{"compound": "HfSSe(S-Hf-Se)/GaSe in AbbA CaB stacking, HfSSe on top and its atoms listed from the bottom", "system": "anion positions in capital letters, lowest plane first, strained to remove the lattice mismatch", "method": "r2SCAN+rVV10", "remark": "not checked against measurements", "energy relative to AbbA BcA stacking [meV per unit cell]": 11.91, "interlayer spacing between the facing atomic planes [Å]": 3.238, "electrostatic potential step (vacuum above minus below) [mV]": -47.0, "interlayer shear mode of rigid layers [cm-1]": 10.9, "interlayer breathing mode of rigid layers [cm-1]": 25.3, "electron transfer from the lower layer to the upper [×10¹² cm⁻²]": -0.47}
{"compound": "bilayer of PtSSe (S-Pt-Se from the bottom) on GaS in AbbA AbC stacking", "system": "anion positions in capital letters, lowest plane first, strained to remove the lattice mismatch", "method": "LDA", "remark": "not checked against measurements", "energy relative to AbbA BcA stacking [meV per unit cell]": 82.56, "interlayer spacing between the facing atomic planes [Å]": 3.666, "electrostatic potential step (vacuum above minus below) [mV]": 608.8}
{"compound": "parallel bilayer of CdI2-type ZnCl2 on GaS with its upper layer shifted 7/12 of the cell's long diagonal from AbbA AbC stacking", "system": "notation read upward, anions as capital letters, coherently strained to a shared lattice, AbbA-BcA at 1/3", "method": "r2SCAN+rVV10", "remark": "not checked against measurements", "energy relative to AbbA BcA stacking [meV per unit cell]": 7.00, "interlayer spacing between the facing atomic planes [Å]": 3.208, "electrostatic potential step (vacuum above minus below) [mV]": 72.7}